DFT results

When a (100) slab of CeCuOTe [P4/nmm, #129] (8.1 Å film) is calculated with PBEsol, the near-E<sub>F</sub> spin polarization is 94.43 % and the largest atomic spin magnetic moment is 0.796 μ_B. When a (001) thin film of Al<sub>12</sub>Cr (about 8 Å thick, with Ga for the outermost Al) is calculated with HSEsol, the near-E<sub>F</sub> spin polarization is 20.96 %. When the (100) surface of CePd₂Si₂ [I4/mmm] (6.2 Å film) is calculated with PBEsol, the near-E<sub>F</sub> spin polarization is 55.41 % and the largest atomic spin magnetic moment is 0.869 μ_B. When a (110) slab of CoFeNi<sub>4</sub> [Pmm2, #25] (4.0 Å film) is calculated with HISS (remark: doubtful), the near-E<sub>F</sub> spin polarization is 11.03 %. We ran optB86b-vdW on Mn substituting for In (Mn<sub>In</sub>) in Cu3Au-type InNi<sub>3</sub> (1 in 8) (remark: doubtful: the average over energy may be far from the value at the Fermi level itself, and can even change the other way) and found that its near-E<sub>F</sub> spin polarization is -15.56 %. We ran HISS on Ti substituting for vanadium (Ti<sub>V</sub>) (site 1 of 3) in Rh<sub>4</sub>RuV<sub>3</sub> [Amm2, #38] (1 in 12) and found that its near-E<sub>F</sub> spin polarization is 16.26 % and its largest atomic spin magnetic moment is 2.355 μ_B. We ran PBEsol on a (010) film of MnB4 (about 11 Å thick) and found that its near-E<sub>F</sub> spin polarization is 19.40 % and its largest atomic spin magnetic moment is 0.474 μ_B. We ran HSE06 on the (100) surface of ErIr2Si2 [I4/mmm] (4.0 Å film) and found that its near-E<sub>F</sub> spin polarization is 7.59 % and its largest atomic spin magnetic moment is 3.025 μ_B. When a (110) slab of AgAuMn [I4mm, #107] (11.8 Å film) is calculated with r2SCAN+rVV10, the near-E<sub>F</sub> spin polarization is -22.37 % and the largest atomic spin magnetic moment is 4.425 μ_B. When Si substituting for Pt (Si<sub>Pt</sub>) in L12 MnPt<sub>3</sub> [Pm-3m, #221] (1 in 24) is calculated with HSE06, the near-E<sub>F</sub> spin polarization is 10.72 % and the largest atomic spin magnetic moment is 4.327 μ_B. We ran BEEF-vdW on C substituting for N (C<sub>N</sub>) in NPdVZr<sub>2</sub> [P4/mmm, #123] (1 in 6) and found that its near-E<sub>F</sub> spin polarization is -15.13 % and its largest atomic spin magnetic moment is 0.920 μ_B. When a 2D sheet of Co<sub>2</sub>Se<sub>3</sub>Ti [P2<sub>1</sub>/m, #11] (1 layer) is calculated with GAM, the near-E<sub>F</sub> spin polarization is -82.44 % and the largest atomic spin magnetic moment is 1.767 μ_B.